DFT results

hexagonal Zn₃Se₂Te (P6₃mc, no. 186) by PET-OMat-S (machine-learned potential) → bulk modulus 50 GPa
trigonal RbTlS (112̄0) surface (P3m1, no. 156), 10.7 Å thick film by HISS → computed band gap 2.4 eV
HfRh4Ga3 (P4/mmm), neutral Ga vacancy (site 3 of 3), 32-atom cell by r2SCAN+SOC → density of states within about 0.4 eV of the Fermi level 0.280 states/eV per atom
tetragonal Sc₂RuSn (110) surface (P4/mmm, no. 123), 9.1 Å thick film by r²SCAN → surface energy 1.4 J/m²
VFeIrRh (I-4m2), Mo substituting for Fe, 1 in 8 by r²SCAN (remark: doubtful) → density of states within about 0.4 eV of the Fermi level 0.762 states/eV per atom, spin polarisation near the Fermi level -4.80 %, net spin moment of the cell 2.819 μB, largest spin moment on one atom 3.147 μB
Ni2Co4PdPt (Pm) by r²SCAN (remark: doubtful: it includes the strain energy of another functional's geometry) → energy of mixing from NiCo2Pd and NiCo2Pt in the P3m1 structure -2.246 meV/atom
KRbAg2O4 (Amm2) by SCAN → mean electron effective mass 1.26 electron masses
trigonal YGaGe (112̄0) surface (P3m1, no. 156), 8.2 Å thick film by r²SCAN → mean distance to the nearest neighbour 2.685 Å, distance between the film's outermost nuclei 7.066 Å, shortest distance between two atoms 2.431 Å